Simulation summary

Formula, Symmetry, Case, Method, Remark, Result
zinc-blende GeSi, F-43m, "interstitial N, ordered model, charge +1, no free-carrier scattering, 1e20 defects/cm³", HSE06 (partly with r2SCAN force constants) + T-matrix and Boltzmann transport, "the same calculation in r2SCAN missed its lab check on dopants that give free carriers; rough, as its electronic state depends on the k-points; the real, disordered material conducts heat much less well", "avg. phonon-defect scattering rate (ΔIFC only, f = 0.5 THz) 0.054 ns⁻¹; avg. phonon-defect scattering rate (ΔIFC only, f = 1 THz) 1.4 ns⁻¹; avg. phonon-defect scattering rate (ΔIFC only, f = 1.5 THz) 36 ns⁻¹; avg. phonon-defect scattering rate (ΔIFC only, f = 2 THz) 60 ns⁻¹; avg. phonon-defect scattering rate (ΔIFC only, f = 3 THz) 62 ns⁻¹; avg. phonon-defect scattering rate (ΔIFC only, f = 4 THz) 61 ns⁻¹"
ZnInGaO4, R3m, "Sb on Zn's site, ordered model, charge +1, no free-carrier scattering, 1e20 defects/cm³", r2SCAN + T-matrix and Boltzmann transport, "this method missed its lab check on dopants that give free carriers; the defect's scattering is probably a little low; the real, disordered material conducts heat much less well", "avg. phonon-defect scattering rate (ΔIFC only, f = 0.5 THz) 0.89 ns⁻¹; avg. phonon-defect scattering rate (ΔIFC only, f = 1 THz) 28 ns⁻¹"
wurtzite aluminum nitride, -, "Mgᵢ center, neutral, 1e20 defects/cm³", HSE06 (partly with r2SCAN force constants) + T-matrix and Boltzmann transport, the same calculation in r2SCAN missed its lab check, "avg. phonon-defect scattering rate (ΔIFC only, f = 2 THz) 0.96 ns⁻¹; avg. phonon-defect scattering rate (ΔIFC only, f = 3 THz) 7.2 ns⁻¹; avg. phonon-defect scattering rate (ΔIFC only, f = 4 THz) 69 ns⁻¹; avg. phonon-defect scattering rate (ΔIFC only, f = 6 THz) 200 ns⁻¹; avg. phonon-defect scattering rate (ΔIFC only, f = 8 THz) 210 ns⁻¹; avg. phonon-defect scattering rate (ΔIFC only, f = 12 THz) 230 ns⁻¹"
bixbyite In2O3, -, "substitutional Er on the In site, C2 site of the In sublattice, net charge +2, 1x10^20 defects per cm^3, ignoring scattering by free electrons and holes", HSE06 (partly with r2SCAN force constants) + T-matrix and Boltzmann transport, the same calculation in r2SCAN missed its lab check on dopants that give free carriers; the defect's scattering is probably a little low, "avg. phonon-defect scattering rate (ΔIFC only, f = 0.5 THz) 0.054 ns⁻¹; avg. phonon-defect scattering rate (ΔIFC only, f = 1 THz) 0.82 ns⁻¹; avg. phonon-defect scattering rate (ΔIFC only, f = 1.5 THz) 4.1 ns⁻¹; avg. phonon-defect scattering rate (ΔIFC only, f = 2 THz) 14 ns⁻¹; avg. phonon-defect scattering rate (ΔIFC only, f = 3 THz) 75 ns⁻¹; avg. phonon-defect scattering rate (ΔIFC only, f = 4 THz) 78 ns⁻¹"
diamond (carbon), -, "Te_C center, charge +1, 1 unpaired electron, no free-carrier scattering, 1e20 defects/cm³", HSE06 (partly with r2SCAN force constants) + T-matrix and Boltzmann transport, "the same calculation in r2SCAN missed its lab check on dopants that give free carriers; leaves out scattering by the defect's spin or reorientation; from a small supercell, whose images affect the defect strongly", "avg. phonon-defect scattering rate (ΔIFC only, f = 4 THz) 8.9 ns⁻¹; avg. phonon-defect scattering rate (ΔIFC only, f = 6 THz) 290 ns⁻¹; avg. phonon-defect scattering rate (ΔIFC only, f = 8 THz) 190 ns⁻¹; avg. phonon-defect scattering rate (ΔIFC only, f = 12 THz) 160 ns⁻¹; avg. phonon-defect scattering rate (ΔIFC only, f = 16 THz) 140 ns⁻¹; avg. phonon-defect scattering rate (ΔIFC only, f = 24 THz) 120 ns⁻¹"
diamond cubic Si, Fd-3m, "Sr on Si's site, charge +1, 1 unpaired electron, Sr relaxed off the site, no free-carrier scattering, 1e20 defects/cm³", HSE06 (partly with r2SCAN force constants) + T-matrix and Boltzmann transport, "the same calculation in r2SCAN missed its lab check on dopants that give free carriers; leaves out scattering by the defect's spin or reorientation; rough, as its spin state depends on the k-points; rough, as an atom is too loosely held to be harmonic", "avg. phonon-defect scattering rate (ΔIFC only, f = 1 THz) 0.59 ns⁻¹; avg. phonon-defect scattering rate (ΔIFC only, f = 1.5 THz) 19 ns⁻¹; avg. phonon-defect scattering rate (ΔIFC only, f = 2 THz) 190 ns⁻¹; avg. phonon-defect scattering rate (ΔIFC only, f = 3 THz) 150 ns⁻¹; avg. phonon-defect scattering rate (ΔIFC only, f = 4 THz) 190 ns⁻¹; avg. phonon-defect scattering rate (ΔIFC only, f = 6 THz) 200 ns⁻¹"
α-alumina, "R3̄c, rhombohedral", "Feᵢ center, neutral, 2 unpaired electrons, 1e20 defects/cm³", r2SCAN + T-matrix and Boltzmann transport, this method missed its lab check; leaves out scattering by the defect's spin or reorientation, "avg. phonon-defect scattering rate (ΔIFC only, f = 2 THz) 4.5 ns⁻¹; avg. phonon-defect scattering rate (ΔIFC only, f = 3 THz) 31 ns⁻¹; avg. phonon-defect scattering rate (ΔIFC only, f = 4 THz) 140 ns⁻¹; avg. phonon-defect scattering rate (ΔIFC only, f = 6 THz) 220 ns⁻¹; avg. phonon-defect scattering rate (ΔIFC only, f = 8 THz) 180 ns⁻¹; avg. phonon-defect scattering rate (ΔIFC only, f = 12 THz) 150 ns⁻¹"
wurtzite GaN, P63mc, "Re on Ga's site, charge +2, 2 unpaired electrons, no free-carrier scattering, 1e20 defects/cm³", HSE06 (partly with r2SCAN force constants) + T-matrix and Boltzmann transport, "the same calculation in r2SCAN missed its lab check on dopants that give free carriers; the defect's scattering is probably a little low; leaves out scattering by the defect's spin or reorientation; from a small supercell, whose images affect the defect strongly", "avg. phonon-defect scattering rate (ΔIFC only, f = 1 THz) 0.042 ns⁻¹; avg. phonon-defect scattering rate (ΔIFC only, f = 1.5 THz) 0.22 ns⁻¹; avg. phonon-defect scattering rate (ΔIFC only, f = 2 THz) 0.74 ns⁻¹; avg. phonon-defect scattering rate (ΔIFC only, f = 3 THz) 4.6 ns⁻¹; avg. phonon-defect scattering rate (ΔIFC only, f = 4 THz) 36 ns⁻¹; avg. phonon-defect scattering rate (ΔIFC only, f = 6 THz) 43 ns⁻¹"